Calculated properties

Task: estimate the r2SCAN+rVV10 result for Ga₂₃GeSe₁₂S₁₂ (P31m) (remark: doubtful).
Answer: largest local magnetic moment (spin contribution) 0.051 μB

Task: estimate the OFR2 result for a neutral silver vacancy (V_Ag) in CaAg₄P₂ (P4₂/mnm) (pure-element reservoirs, 28-atom supercell) (remark: doubtful: it includes the strain energy of another functional's geometry).
Answer: formation energy E_f 0.46 eV

Task: estimate the r2SCAN+SOC result for a neutral hafnium vacancy (V_Hf) (site 3 of 3) in Hf₃Zr₄TiN₈ (Cm) (pure-element reservoirs, 48-atom supercell) (remark: doubtful: it includes the strain energy of another functional's geometry).
Answer: formation energy E_f 1.97 eV

Q: What does DFT (PBEsol) give for a (1 1 0)-oriented surface of La₂AuGe (P4/mmm) (7.7 Å thick film)?
A: The work function Φ is 3.42 eV.

Task: estimate the DFT (PBEsol) result for lanthanum at the scandium position (La_Sc) in ScNbC₂ (P6₃/mmc) (substitution level 1/8).
Answer: ΔE_sub 2.98 eV

Q: What does SevenNet-l3i5 (machine-learned potential) give for a (112̄0)-oriented surface of Ga₄AlAs₄Sb (R3m) (6.1 Å thick film)?
A: The surface formation energy is 0.55 J/m².

Task: estimate the HSE06 hybrid DFT result for platinum at the nickel position (Pt_Ni) (site 1 of 3) in Y₄RhNi₃ (Pmm2) (substitution level 1/12).
Answer: electronic density of states near the Fermi level (within about 0.4 eV) 0.551 states/eV per atom

Q: What does mBEEF give for the (11-20) surface of TaNb3C2N2 (P-6m2) (4.5 Å film) (remark: doubtful: it includes the strain energy of another functional's geometry)?
A: The surface formation energy is 2.76 J/m².

Task: estimate the HISS result for the (010) surface of CsTlTeSe2 (C2/m) (8.1 Å film).
Answer: IP 4.29 eV

Task: estimate the HSE06 hybrid DFT result for a (0001)-oriented surface of Au₂Cu₃ (R3̄m) (14.3 Å thick film).
Answer: computed E_gap 0.00 eV

Q: What does PBEsol+D3(BJ) give for a (101̄0)-oriented surface of ordered Cd₀.₅Hg₀.₅S (R3̄m) (5.9 Å thick film)?
A: The IP is 4.47 eV.

Task: estimate the r2SCAN+SOC result for a neutral selenium vacancy (V_Se) (6-fold site) in Ge₇SSe₂Te₄ (Cm) (pure-element reservoirs, 42-atom supercell) (remark: doubtful: it includes the strain energy of another functional's geometry).
Answer: formation energy E_f 2.64 eV

Task: estimate the MACE-MPA-0 (machine-learned potential) result for TaV₃Co₂ (Fmm2).
Answer: modulus of rigidity (Hill average) 37.62 GPa, VRH Young's modulus 104.9 GPa, frequency of the highest optical mode at Γ in the computed cell 223.1 cm^-1, excess enthalpy over a mechanical mixture of I4/mcm Ta₂Co and I4/mcm V₂Co 27.55 meV per atom, Hill-averaged Poisson ratio 0.394 and speed of sound (longitudinal, polycrystalline) 4.806 km s⁻¹

Q: What does r2SCAN meta-GGA give for the (10-11) surface of CoCu4 (R-3m) (8.6 Å film)?
A: The magnetic moment is 0.37 Bohr magnetons per atom.

Task: estimate the r2SCAN meta-GGA result for a (1 1 0)-oriented surface of MgRhSb (F4̄3m) (13.1 Å thick film).
Answer: surface formation energy 1.02 J/m²

Task: estimate the PBEsol+D4 result for the (100) surface of UBiTe (P4/nmm) (10.9 Å film).
Answer: work function Φ 3.93 eV